1. reaction SiH2Cl2* → SiHCl2* + H* on Si-terminated NbSi2(10-12) precovered with 7.8 CH3 per nm², 1.53 nm² cell: rev-vdW-DF2 (remark: this method missed its lab check on clean surfaces' barriers; the surface itself rearranges; the layer rearranges into a higher form than its reference, and a lower one may exist; may include a further rebuilding of the surface; the barrier may be far too high, as the top wasn't joined to the reactant; no saddle, as the path falls straight to the products) E_max(proposed path) − E(separately adsorbed products) 1.13 eV